DFT results

## YScInN₃ (P3m1)
DFT-PBEsol results
m_e*: 0.47 m_0

## SrPbTi2O6 (Amm2), -3% biaxial strain in the (001) plane
DFT-PBEsol results
remark: doubtful
m_e*: 0.90 m_0